r²SCAN run on Nb2PbBaN2O4 in I4mm (remark: doubtful: the cell and its end members may not have kept one structure) finished: enthalpy of mixing ΔH_mix from the I4cm end members PbNbNO2 and BaNbNO2 = 2.048 meV per atom